ReTe2, sheet by GGA-PBE -> work function φ 3.74 eV
Ge2WCrTe6, sheet, +2.4% biaxial strain in its plane by PW91 (remark: doubtful) -> work function φ 4.62 eV
InNbS3, nanosheet, biaxial in-plane strain ε = +1.5% by DFT-LDA (remark: doubtful) -> work function φ 4.48 eV
Mo3Se4, sheet by GGA-PBEsol -> work function φ 4.77 eV
FeS (iron(II) sulfide), nanosheet, -1.5% in-plane uniaxial strain perpendicular to the shortest lattice vector by GGA-PBEsol -> work function φ 4.86 eV
Re3S4Se2, nanosheet by GGA-PBE (remark: doubtful) -> work function φ 4.07 eV
AsInS4, nanosheet by GGA-PBE -> work function φ 6.15 eV
AsIPdPt, nanosheet, biaxial in-plane strain ε = +1% by SCAN (remark: doubtful) -> work function φ 4.98 eV
ordered Ta0.5Nb0.5S2, nanosheet by BLYP -> work function φ 5.70 eV
TiSe2, sheet, on the lattice of TiS2 by GGA-PBEsol -> work function φ 5.27 eV
FeBiSbTe4, sheet by GGA-PBE -> work function φ 4.30 eV
GeSe2 (germanium diselenide), nanosheet, biaxial in-plane strain ε = +0.8% by GGA-PBEsol -> work function φ 5.64 eV
FeI4Mn, nanosheet by r²SCAN (remark: not the ground state) -> work function φ 4.99 eV
CrTe2, sheet, +0.8% uniaxial strain along a shortest lattice vector by DFT-LDA -> work function φ 5.33 eV
STaTe3W, nanosheet by rev-vdW-DF2 -> work function φ 4.99 eV
HfSnS2Se2, sheet by GGA-PBEsol -> work function φ 6.11 eV